formula & space group & system & functional & remark & result \\
\hline
IrAl & Pm-3m & slip by [001] on (110), ε⊥ = −3% (tension positive), energies as enthalpies at the resulting constant normal stress & PBEsol on r2SCAN geometries & not checked against measurements & unstable stacking fault energy γ_usf with relaxation only normal to the slip plane 2441 mJ/m² \\
boron nitride (BN) & F-43m & slip by 1/2[1-10] on (111), shuffle set, n = 10×10²⁰ cm⁻³ & HSE06 on r2SCAN geometries & not checked against measurements & unstable stacking fault energy γ_usf with relaxation only normal to the slip plane 7121 mJ/m² \\
zinc (Zn) & P6_3/mmc & slip by 1/3[-1-123] on (11-22) & LDA on r2SCAN geometries & not checked against measurements & unstable stacking fault energy γ_usf with in-plane relaxation also allowed 545 mJ/m² \\
molybdenum disilicide (MoSi2) & I4/mmm & slip by [100] on (010), interlayer distance across the slip plane: 1.60 Å & RPBE on r2SCAN geometries & not checked against measurements & unstable stacking fault energy γ_usf with in-plane relaxation also allowed 2061 mJ/m² \\
nickel germanide (NiGe) & Pnma & slip by [010] on (001), spacing of the two atomic layers either side of the cut: 1.00 Å, lattice constants in the order b < a < c & RPBE on r2SCAN geometries & not checked against measurements & unstable stacking fault energy γ_usf with relaxation only normal to the slip plane 1293 mJ/m² \\
osmium (Os) & P6_3/mmc & slip by 1/3[-12-10] on (10-10) & RPBE on r2SCAN geometries & not checked against measurements & unstable stacking fault energy γ_usf with relaxation only normal to the slip plane 1437 mJ/m² \\
TiAl & P4/mmm & slip by 1/6[11-2] on (111), under 2% tensile biaxial strain in the plane & PBEsol on r2SCAN geometries & not checked against measurements & unstable stacking fault energy γ_usf with relaxation only normal to the slip plane 358 mJ/m²; γ-surface energy at the full slip vector, atoms relaxed only perpendicular to the slip plane 167 mJ/m² \\
hafnium (Hf) & P6_3/mmc & slip by 1/3[1-100] on (0001), ε⊥ = −3% (tension positive), energies as enthalpies at the resulting constant normal stress & RPBE on r2SCAN geometries & not checked against measurements & unstable stacking fault energy γ_usf with relaxation only normal to the slip plane 501 mJ/m²; γ-surface energy at the full slip vector, atoms relaxed only perpendicular to the slip plane 351 mJ/m² \\
CuBe & Pm-3m & slip by 1/2[11-1] on (112) & LDA on r2SCAN geometries & not checked against measurements & unstable stacking fault energy γ_usf with relaxation only normal to the slip plane 861 mJ/m²; γ-surface energy at the full slip vector, atoms relaxed only perpendicular to the slip plane 413 mJ/m² \\
indium arsenide (InAs) & F-43m & slip by 1/6[11-2] on (111), glide-set plane, 2% in-plane biaxial compression & HSE06 on r2SCAN geometries & not checked against measurements; the cell has little or no gap & unstable stacking fault energy γ_usf with relaxation only normal to the slip plane 1128 mJ/m²; γ-surface energy at the full slip vector, atoms relaxed only perpendicular to the slip plane 26.9 mJ/m² \\
gallium nitride (GaN) & F-43m & slip by 1/6[11-2] on (111), glide-set slip next to an existing ISF, twinning path & HSE06 on r2SCAN geometries & not checked against measurements & γ_usf above the defect-free crystal, relaxed only along the plane normal 1822 mJ/m²; generalized stacking fault energy (GSFE) at the end of the slip path, referenced to the perfect crystal, relaxed only normal to the fault plane -72.0 mJ/m² \\
indium phosphide (InP) & P6_3mc & slip by 1/3[2-1-10] on (0001), slip between the widely spaced atomic planes (shuffle) & HSE06 on r2SCAN geometries & not checked against measurements & unstable stacking fault energy γ_usf with in-plane relaxation also allowed 987 mJ/m² \\
dinickel silicide (Ni2Si) & Pnma & slip by [010] on (001), spacing of the two atomic layers either side of the cut: 0.61 Å, lattice constants in the order b < a < c & LDA on r2SCAN geometries & not checked against measurements & unstable stacking fault energy γ_usf with relaxation only normal to the slip plane 1850 mJ/m² \\
platinum silicide (PtSi) & Pnma & slip by [010] on (101), spacing of the two atomic layers either side of the cut: 1.53 Å, lattice constants in the order b < a < c & DFT-r2SCAN & not checked against measurements & unstable stacking fault energy γ_usf with relaxation only normal to the slip plane 713 mJ/m²; u_max/u_slip on the γ-line, with relaxation only perpendicular to the slip plane 0.45; peak restoring shear stress from the GSFE curve, normal-only relaxation 8.64 GPa \\
CuZn & Pm-3m & slip by [001] on (100) & LDA on r2SCAN geometries & not checked against measurements & unstable stacking fault energy γ_usf with relaxation only normal to the slip plane 1212 mJ/m² \\
cadmium telluride (CdTe) & F-43m & slip by 1/2[1-10] on (111), shuffle plane, p-type with a carrier density of 2×10²⁰ cm⁻³ & HSE06 on r2SCAN geometries & not checked against measurements & unstable stacking fault energy γ_usf with relaxation only normal to the slip plane 503 mJ/m² \\
silicon carbide (SiC) & F-43m & slip by 1/2[1-10] on (111), shuffle plane, p-type with a carrier density of 2×10²⁰ cm⁻³ & HSE06 on r2SCAN geometries & not checked against measurements & unstable stacking fault energy γ_usf with relaxation only normal to the slip plane 4202 mJ/m² \\
zinc oxide (ZnO) & P6_3mc & slip by 1/3[-12-10] on (10-10), slip plane in the smaller of the interplanar spacings, 0.93 Å & HSE06 on r2SCAN geometries & not checked against measurements & unstable stacking fault energy γ_usf with relaxation only normal to the slip plane 1620 mJ/m² \\
V2AlC & P63/mmc & slip by 1/3[11-20] on (0001), between atomic planes 2.16 Å apart & PBEsol on r2SCAN geometries & not checked against measurements & unstable stacking fault energy γ_usf with relaxation only normal to the slip plane 1740 mJ/m² \\
gallium arsenide (GaAs) & F-43m & slip by 1/2[1-10] on (111), shuffle-type slip, both in-plane axes shortened by 2% & HSE06 on r2SCAN geometries & not checked against measurements & unstable stacking fault energy γ_usf with in-plane relaxation also allowed 1206 mJ/m² \\
aluminum arsenide (AlAs) & F-43m & slip by 1/2[1-10] on (110) & LDA on r2SCAN geometries & not checked against measurements & unstable stacking fault energy γ_usf with in-plane relaxation also allowed 1269 mJ/m² \\
beryllium oxide (BeO) & P6_3mc & slip by 1/3[2-1-10] on (0001), slip between the widely spaced atomic planes (shuffle) & DFT-r2SCAN & not checked against measurements & unstable stacking fault energy γ_usf with in-plane relaxation also allowed 2716 mJ/m²; fractional slip displacement at the energy maximum, with lateral as well as normal relaxation 0.5 \\
tantalum carbide (TaC) & Fm-3m & slip by 1/2[1-10] on (110), ε∥ = −2% (biaxial, in-plane, tension positive) & PBEsol on r2SCAN geometries & not checked against measurements & unstable stacking fault energy γ_usf with relaxation only normal to the slip plane 1814 mJ/m² \\
ZnS & F-43m & slip by 1/6[11-2] on (111), in the glide set, with 2×10²⁰ free electrons per cm³ & LDA on r2SCAN geometries & not checked against measurements & unstable stacking fault energy γ_usf with relaxation only normal to the slip plane 881 mJ/m²; γ-surface energy at the full slip vector, atoms relaxed only perpendicular to the slip plane 18.1 mJ/m² \\
GaSb & F-43m & slip by 1/2[110] on (001), between atomic planes 1.53 Å apart & PBEsol on r2SCAN geometries & not checked against measurements & unstable stacking fault energy γ_usf with relaxation only normal to the slip plane 1323 mJ/m² \\
iron monoaluminide (FeAl) & Pm-3m & slip by [001] on (110) & DFT-r2SCAN & not checked against measurements & unstable stacking fault energy γ_usf with relaxation only normal to the slip plane 1496 mJ/m²; u_max/u_slip on the γ-line, with relaxation only perpendicular to the slip plane 0.5; peak restoring shear stress from the GSFE curve, normal-only relaxation 21.61 GPa \\
Si & Fd-3m & slip by 1/2[1-10] on (111), in the shuffle set, with 2×10²⁰ free electrons per cm³ & PBEsol on r2SCAN geometries & not checked against measurements & unstable stacking fault energy γ_usf with in-plane relaxation also allowed 1360 mJ/m² \\
titanium disilicide (TiSi2) & Cmcm & slip by [100] on (010), d = 1.58 Å between the atomic planes on either side of the cut, cell setting with a < c < b & PBEsol on r2SCAN geometries & not checked against measurements; the true top may lie between two points & unstable stacking fault energy γ_usf with relaxation only normal to the slip plane 2264 mJ/m² \\
titanium (Ti) & P6_3/mmc & slip by 1/3[-1-123] on (11-22) & LDA on r2SCAN geometries & not checked against measurements & unstable stacking fault energy γ_usf with in-plane relaxation also allowed 803 mJ/m² \\
indium nitride (InN) & P6_3mc & slip by 1/3[-12-10] on (10-10), d = 2.05 Å between the planes either side of the cut, ne = 2×10²⁰ cm^-3 & PBEsol on r2SCAN geometries & not checked against measurements & unstable stacking fault energy γ_usf with relaxation only normal to the slip plane 1409 mJ/m² \\
MgO & Fm-3m & slip by 1/2[1-10] on (110) & LDA on r2SCAN geometries & not checked against measurements & unstable stacking fault energy γ_usf with relaxation only normal to the slip plane 1167 mJ/m² \\
indium antimonide (InSb) & F-43m & slip by 1/2[1-10] on (111), shuffle-set slip, εzz = −3% (z along the slip-plane normal), with the work term for the corresponding constant stress & PBEsol on r2SCAN geometries & not checked against measurements & unstable stacking fault energy γ_usf with in-plane relaxation also allowed 489 mJ/m² \\